DFT results

SrNiAuZn2 (Cmcm) | AM05 | volume: 19 Å³/atom